Within harmonic transition-state theory on optB88-vdW//rev-vdW-DF2, the dissociation of adsorbed BHBr2 into adsorbed BBr2 and H on Mo(110) (remark: the same calculation in rev-vdW-DF2 missed its lab check on barriers; only an estimate, as no saddle converged; a reactant or product has no intact minimum; further bonds break past the saddle) is found to have a decadic logarithm of the forward rate coefficient in s⁻¹ at 200 °C of 8.5, a decadic logarithm of the forward rate coefficient in s⁻¹ at 300 °C of 9.4, a decadic logarithm of the forward rate coefficient in s⁻¹ at 400 °C of 10.1 and a reactive sticking coefficient at 300 °C (log10) of 0.0.
Within harmonic transition-state theory on rev-vdW-DF2, the surface step AlI3* + CoCl2* → AlClI3* + CoCl* on the Al/Co-terminated (110) face of CoAl (remark: this method missed its lab check on barriers; an adsorbate has partly split; close to its periodic image, so may depend on the cell's size; only an estimate, as no saddle converged) is found to have a base-10 logarithm of the per-site forward rate constant in s⁻¹ at 200 °C and unit coverages of 7.4, a base-10 logarithm of the per-site forward rate constant in s⁻¹ at 300 °C and unit coverages of 8.5 and a base-10 logarithm of the per-site forward rate constant in s⁻¹ at 400 °C and unit coverages of 9.2.
the reaction CH2CHCHCH2O* + O* → CH2CHCHCHO* + OH* on Ru(0001) was studied in harmonic transition-state theory on RPBE//rev-vdW-DF2, where its base-10 logarithm of the per-site forward rate constant in s⁻¹ at 200 °C and unit coverages equals -2.8, its base-10 logarithm of the per-site forward rate constant in s⁻¹ at 300 °C and unit coverages equals 0.0, its base-10 logarithm of the per-site forward rate constant in s⁻¹ at 400 °C and unit coverages equals 1.9 and its base-10 logarithm of the per-site reverse rate constant in s⁻¹ at 300 °C and unit coverages equals 0.9.
Within harmonic transition-state theory on r2SCAN+rVV10//rev-vdW-DF2, the transfer of an acetylacetonate ligand from Rh(acac)(CO)* to the Rh(211) surface, leaving Rh(CO)* (acac: acetylacetonate) (remark: the same calculation in rev-vdW-DF2 missed its lab check on barriers; the slab's lower magnetic state isn't used) is found to have a decadic logarithm of the forward rate coefficient in s⁻¹ at 200 °C of 8.2, a decadic logarithm of the forward rate coefficient in s⁻¹ at 300 °C of 8.9, a decadic logarithm of the forward rate coefficient in s⁻¹ at 400 °C of 9.3 and a base-10 logarithm of the per-site reverse rate constant in s⁻¹ at 300 °C and unit coverages of 7.8.
Within harmonic transition-state theory on optB88-vdW//rev-vdW-DF2, the loss of one H atom from adsorbed CH2N to the Al/Ni-terminated NiAl(110) surface, leaving HCN* and H* (remark: the same calculation in rev-vdW-DF2 missed its lab check on barriers) is found to have a decadic logarithm of the forward rate coefficient in s⁻¹ at 200 °C of 0.5, a decadic logarithm of the forward rate coefficient in s⁻¹ at 300 °C of 2.7, a decadic logarithm of the forward rate coefficient in s⁻¹ at 400 °C of 4.3 and a base-10 logarithm of the per-site reverse rate constant in s⁻¹ at 300 °C and unit coverages of 6.0.
C2H2* dissociation to 2 CH* on Ir(111) pre-covered with 15.5 Zn atoms/nm² (1.03 nm² surface supercell) was studied in harmonic transition-state theory on r2SCAN+rVV10//rev-vdW-DF2 (remark: the same calculation in rev-vdW-DF2 missed its lab check on clean surfaces' barriers; the saddle has no imaginary mode on a rigid slab), where its decadic logarithm of the forward rate coefficient in s⁻¹ at 200 °C equals -10.4, its decadic logarithm of the forward rate coefficient in s⁻¹ at 300 °C equals -6.4, its decadic logarithm of the forward rate coefficient in s⁻¹ at 400 °C equals -3.5, its base-10 logarithm of the per-site reverse rate constant in s⁻¹ at 300 °C and unit coverages equals 10.1 and its reactive sticking coefficient at 300 °C (log10) equals -13.9.
the reaction O2* → 2 O* on Mo/Si-terminated tetragonal MoSi2(110) was studied in harmonic transition-state theory on RPBE//rev-vdW-DF2 (remark: it probably has a faster way to split; the saddle is mainly another motion than the bond's breaking), where its decadic logarithm of the forward rate coefficient in s⁻¹ at 200 °C equals 11.1, its decadic logarithm of the forward rate coefficient in s⁻¹ at 300 °C equals 11.4, its decadic logarithm of the forward rate coefficient in s⁻¹ at 400 °C equals 11.6, its base-10 logarithm of the per-site reverse rate constant in s⁻¹ at 300 °C and unit coverages equals -22.4 and its reactive sticking coefficient at 300 °C (log10) equals 0.0.
Within harmonic transition-state theory on rev-vdW-DF2, the loss of one H atom from adsorbed CHC to the Al/Ir-terminated IrAl(110) surface, leaving C2* and H* (remark: this method missed its lab check on barriers) is found to have a decadic logarithm of the forward rate coefficient in s⁻¹ at 200 °C of 3.1, a decadic logarithm of the forward rate coefficient in s⁻¹ at 300 °C of 4.9, a decadic logarithm of the forward rate coefficient in s⁻¹ at 400 °C of 6.2 and a base-10 logarithm of the per-site reverse rate constant in s⁻¹ at 300 °C and unit coverages of 3.7.